r²SCAN gives NaHF2 [R-3m] a low-frequency dielectric constant of 5.2.